First-principles data

r2SCAN predicts that orthorhombic TaV₂Ir₃Rh₃Zn₃ (Imm2) has a mean interatomic distance between vanadium and its 12 nearest neighbouring atoms of 2.698 angstrom.